Compound  System  Method  Remark  Oxygen-17 quadrupolar coupling C_Q [MHz]  EFG asymmetry parameter η
low-density a-InGaZnO$_4$ (ρ = 5.53 g/cm³)  O atom (bonded to 3 In and 1 Ga at 1.97 to 2.34 Å), sample 5, generated by quenching, no defect introduced  DFT-r2SCAN  such values missed their lab check; a learned potential made the glass  2.14  0.74